DFT results

Q: What does r2SCAN meta-GGA give for Pb3Sn3SeTe5 in P2/m?
A: The volume is 32.8 Å³ per atom.